{"formula": "reaction Ni(CH2CHCH2)(Cp)* → Ni(CH2CHCH2)* + (Cp)* on Al/Ni-terminated NiAl(110) precovered with 12.8 Al per nm²", "case": "A = 0.94 nm²", "xc": "rev-vdW-DF2", "remark": "this method missed its lab check on clean surfaces' barriers; DFT didn't follow the whole path", "activation barrier from the adsorbed reactant [eV]": 0.52, "energy of the transition state relative to the gas-phase reactant [eV]": -0.25}
{"formula": "amorphous In-Ga-Zn-O (In:Ga:Zn = 1:3:2)", "case": "Ga atom (bonded to 4 O; 2.16 Å from the defect) at an O vacancy (charge +2; the missing O was bonded to 1 In and 2 Ga; nearest metals Ga at 2.2 Å, In at 2.6 Å, Ga at 3.0 Å, Zn at 3.4 Å and In at 3.5 Å)", "xc": "DFT (r2SCAN)", "remark": "such values missed their lab check; a learned potential made the glass; includes a lasting rearrangement of the glass", "quadrupole coupling C_Q of ⁷¹Ga [MHz]": 13.6, "field-gradient asymmetry η": 0.30}
{"formula": "CaF₂", "sg": "Fm3̄m", "case": "fluorite structure, uniaxial tension along [110], all other stress components relaxed", "xc": "DFT (r2SCAN)", "remark": "past the first instability in r2SCAN", "strain energy (at 12.5% tensile strain) [meV/atom]": 54.9, "strain energy (at 15% tensile strain) [meV/atom]": 75.3, "strain energy (at 17.5% tensile strain) [meV/atom]": 97.4, "strain energy (at 20% tensile strain) [meV/atom]": 120.7, "strain energy (at 22.5% tensile strain) [meV/atom]": 144.9, "strain energy (at 25% tensile strain) [meV/atom]": 169.4}
{"formula": "clean RuAl(110) surface", "case": "N atom (bonded to 3 C and Al) of intact adsorbed AlH3(NMe3), surface concentration Γ = 1.00 nm⁻²", "xc": "RPBE ΔSCF on r²SCAN+rVV10 geometries", "remark": "its lab check passed, but had no case like this; partly dissociated, with a bond stretched by over 18%; the hole is probably overscreened in this small cell", "core-level N 1s binding energy (from the Fermi level, calibrated to one measured line) [eV]": 401.08}
{"formula": "Al(CH3)3 adsorbed on Al-terminated θ-CuAl2(001) precovered with 8.2 Cl per nm²", "case": "1.46 nm² cell", "xc": "rev-vdW-DF2", "remark": "this method missed its lab check on clean surfaces; the surface itself rearranges", "adsorption energy (negative if bound) [eV]": -0.66}
{"formula": "gas-phase dissociation HfBr(NMe2)⁺ → HfBr + NMe2⁺", "xc": "ωB97M-V//ωB97X-D3(BJ)", "remark": "not checked against measurements; a ground state's spin is unsure; the ion is taken intact, though it has a lower isomer", "dissociation energy at 0 K [eV]": 6.26}
{"formula": "AlN in the B4 (wurtzite) structure", "case": "(0001) epitaxial film, biaxial strain of +1%, spatially uniform P reversal passing through hexagonal BN-like layers", "xc": "r²SCAN+rVV10", "spontaneous polarization (half the charge switched along c) [μC/cm²]": 130.3, "mean travel of the anions relative to the cations [Å]": 1.143, "effective charge of an anion over its travel [e]": -2.99}
{"formula": "Si(100)-(2×1), with one H on each dimer atom", "case": "N atom (in C6H18N3Sn; bonded to 2 C and Sn; one of 3 alike) of reacted Sn(NMe2)4 (split into C6H18N3Sn (on Si) and C2H6N (on Si)), coverage 0.85 per nm²", "xc": "r²SCAN+rVV10", "remark": "other products may be lower", "bond length N-C [Å]": 1.46, "bond length N-Sn [Å]": 2.07, "height above the adsorbate-free surface's top heavy atom [Å]": 4.0}
{"formula": "wurtzite Al₀.₆₇Sc₀.₃₃N alloyed with Ca and Hf at 8.33% and 8.33% of the cation sites, respectively", "case": "stress-free, Al₂₄Sc₁₆Hf₄Ca₄N₄₈ SQS supercell, one configuration, monodomain", "xc": "r²SCAN+rVV10", "remark": "this method missed its lab check; uncertain, as one strain is very soft; functionals disagree widely", "piezoelectric constant d33 [pm/V]": 57.0}
{"formula": "gaseous AsMe2⁻", "case": "singlet, anion of: dimethylarsenic", "xc": "ωB97X-D3(BJ)", "zero-point energy [eV]": 1.961}
{"formula": "gaseous RhBr(CO)2", "case": "name: bromodicarbonylrhodium", "xc": "binary-encounter-Bethe (BEB) theory on Hartree-Fock orbitals with an ωB97M-V threshold", "remark": "not checked against measurements; Hartree-Fock's electronic state may differ from DFT's", "electron-impact ionization rate coefficient (Maxwellian electrons, kT = 2 eV) [m³/s]": 4.2e-16, "electron-impact ionization rate coefficient (Maxwellian electrons, kT = 3 eV) [m³/s]": 3.1e-15, "electron-impact ionization rate coefficient (Maxwellian electrons, kT = 5 eV) [m³/s]": 1.9e-14, "electron-impact ionization rate coefficient (Maxwellian electrons, kT = 10 eV) [m³/s]": 9.4e-14}
{"formula": "non-crystalline In-Zn oxide of metal composition In:Zn = 1:3", "case": "O atom (bonded to 1 In and 3 Zn; to 1 In and 4 Zn without the defect; 3.80 Å from the defect) at interstitial H (charge -1; as H on metal; nearest metals Zn at 1.6 Å, Zn at 1.8 Å, In at 2.2 Å, Zn at 2.6 Å and Zn at 3.4 Å)", "xc": "DFT (r2SCAN)", "remark": "such values missed their lab check; a learned potential made the glass; usually not the lowest form at this charge; includes a lasting rearrangement of the glass", "quadrupole coupling C_Q of ¹⁷O [MHz]": 2.92, "field-gradient asymmetry η": 0.52}
{"formula": "an isolated pair of neutral I and Ir atoms", "case": "lowest electronic state found", "xc": "scalar-relativistic r²SCAN", "energy of the next electron configuration found above the lowest (0.6 Å apart) [eV]": 0.37, "energy of the next electron configuration found above the lowest (0.7 Å apart) [eV]": 0.96, "energy of the next electron configuration found above the lowest (1.2 Å apart) [eV]": 0.12, "energy of the next electron configuration found above the lowest (1.3 Å apart) [eV]": 0.67, "energy of the next electron configuration found above the lowest (1.4 Å apart) [eV]": 0.91, "energy of the next electron configuration found above the lowest (1.5 Å apart) [eV]": 0.92}
{"formula": "corundum (Al₂O₃)", "case": "Hᵢ–C_{O} complex, charge -1, C1 symmetry, local vibrational mode: the 3rd highest of 4, an asymmetric Al-C-Al stretch", "xc": "RPBE at r²SCAN's lattice", "remark": "its lab check passed, but had no case like this", "harmonic wavenumber [cm-1]": 1019}
{"formula": "a-HfO₂ slab with 6.7 surface OH per nm²", "case": "reaction O-H* + MoCl5 → O-MoCl4* + HCl at a full inhibitor layer of acetic acid (bound by AcOH + OH* → C2H3O2* + H2O; 6.7 per nm²), less one molecule per cell,, 1.19 nm² supercell, gas pressure 10 Pa", "xc": "transition-state theory on rev-vdW-DF2//r²SCAN+rVV10", "remark": "not checked against measurements; a surface atom is drawn up, over an unknown barrier; from a constrained structure, not a true saddle; one patch of a glass that a learned potential made; with estimated vibrations", "Arrhenius activation energy of the reaction from the adsorbed state (400 °C) [eV]": 2.94, "log10 of the rate constant of the reaction from the adsorbed state in s⁻¹ (400 °C)": -8.8, "log10 of the reaction probability per collision (400 °C)": -19.3}
{"formula": "amorphous hydrogenated silicon carbonitride (a-SiCN:H) containing 39 at.% hydrogen (Si₃₆N₂₂C₂₈H₅₄ model)", "case": "reaction Si-CH3 + H2 → Si-H + CH4 of one molecule with one Si-CH3 bond, scission of a representative 1.87 Å bond, with 2 N and 2 C around the attacked silicon and 3 H and 1 Si around the leaving carbon, whose other bonds lie 107°, 111° and 115° from it", "xc": "PBE0-D3(BJ) on r²SCAN+rVV10 geometries", "remark": "barely checked against measurements; the glass is a bond-switching model; other bonds change too; probably about 0.2 eV too low, to judge by coupled cluster on molecules", "transition-state energy (relative to the free gas and the empty glass) [eV]": 2.80, "activation barrier (from the molecule's lowest state beside the bond) [eV]": 2.94}
{"formula": "α-cristobalite SiO₂(101) terminated by 4.9 non-geminal single silanol groups per nm²", "case": "reaction Hf-O-H* + SiMe3(NMe2) → Hf-O-SiMe3* + HNMe2 (next cycle's ligand exchange; following O-H* + HfCl4 → O-HfCl3* + HCl and then O-HfCl3* + H2O → O-HfCl2(OH)* + HCl and then O-HfCl2(OH)* + H2O → O-HfCl(OH)2* + HCl and then O-HfCl(OH)2* + H2O → O-Hf(OH)3* + HCl; the grafted Hf is bonded to one O and one OH of the surface), surface supercell of 1.63 nm²", "xc": "rev-vdW-DF2//r²SCAN+rVV10", "remark": "r2SCAN+rVV10 missed its lab check on barriers; the barrier may be largely the molecule's release from another site", "activation barrier (from the adsorbed state) [eV]": 0.55, "transition-state energy (relative to the separated reactants) [eV]": -0.28, "reverse barrier (from the adsorbed products) [eV]": 0.95, "overall barrier (largest rise from any state to a later one, desorption included) [eV]": 0.55}
{"formula": "stack of 5 WS₂ monolayers arranged AbA, BcB, CaC, AbA, BcB from bottom to top", "case": "stacking sequence read from the bottom up, capital letters denote anions", "xc": "optB86b-vdW", "remark": "not checked against measurements", "mean electrostatic potential at layer 2's atoms minus layer 1's (from the bottom) [mV]": -49.6, "mean electrostatic potential at layer 3's atoms minus layer 2's (from the bottom) [mV]": -57.6, "mean electrostatic potential at layer 4's atoms minus layer 3's (from the bottom) [mV]": -57.8, "mean electrostatic potential at layer 5's atoms minus layer 4's (from the bottom) [mV]": -64.4}
{"formula": "NiSi(010) (clean surface, Pnma indexing, b = shortest axis)", "case": "O atom (bonded to C, and to Si of the surface) of intact adsorbed EtCOOH, surface concentration Γ = 0.89 nm⁻²", "xc": "r²SCAN ΔSCF on r²SCAN+rVV10 geometries", "remark": "its lab check passed, but had no case like this; the thin slab distorts; the surface is metastable, as it has a lower form; at best metastable, as a reacted form is lower; a bond of the surface opens", "core-level O 1s binding energy (from the Fermi level, calibrated to one measured line) [eV]": 531.35}
{"formula": "ZnO", "case": "Nᵢ center, charge 0, Cs symmetry, local vibrational mode: the highest of 3, mainly a stretch of O-N", "xc": "RPBE at r²SCAN's lattice", "remark": "its lab check passed, but had no case like this", "harmonic wavenumber [cm-1]": 1095}
{"formula": "one added water molecule (whole or as two hydroxyls) in amorphous Ga-Zn oxide (Ga:Zn = 2:1)", "case": "at a site beside a void where it rests at charge 0 as a whole molecule, with O bonded to Zn at 2.14 Å, Fermi level at the conduction band minimum, against water vapour", "xc": "HISS", "remark": "a learned potential made the glass; not checked against measurements, and a related check on crystals missed; without dispersion; one site in one model", "formation energy (charge 0) [eV]": -0.51}
{"formula": "bare Ru(0001)", "case": "surface Ru atom (bonded to 9 Ru, and to C of the adsorbate; 0.1 Å above the adsorbate-free surface's top heavy atom; one of 2 alike) beside intact adsorbed W(CO)6, coverage 0.99 per nm²", "xc": "RPBE ΔSCF on r²SCAN+rVV10 geometries", "remark": "its lab check passed, but had no case like this; at best metastable, as a reacted form is lower", "core-level Ru 3d5/2 binding energy (from the Fermi level, calibrated to one measured line) [eV]": 279.70, "core-level Ru 3d5/2 binding-energy shift (relative to the substrate's own line) [eV]": -0.30}
{"formula": "pseudomorphic Pt on 1L-WS₂", "case": "3 ML coverage", "xc": "r²SCAN+rVV10", "work function [eV]": 5.22, "shortest distance from the first layer to substrate S [Å]": 2.33, "Bader charge per atom of the first layer [e]": -0.03, "magnitude of the top layer's Hirshfeld spin moment per atom [μB]": 0.00, "top layer's d-band centre relative to the Fermi level [eV]": -2.07}
{"formula": "the reaction IrCp(CO)2* + O* → Ir(cyclo[CCHCHCHCH])(CO)2* + OH* on Ir(211)", "xc": "harmonic transition-state theory on optB88-vdW//rev-vdW-DF2", "remark": "the same calculation in rev-vdW-DF2 missed its lab check on barriers; a pose with a barely broken bond is lower", "log10 of the forward rate constant in s⁻¹ (200 °C, per site at unit coverages)": -9.2, "log10 of the forward rate constant in s⁻¹ (300 °C, per site at unit coverages)": -5.3, "log10 of the forward rate constant in s⁻¹ (400 °C, per site at unit coverages)": -2.6}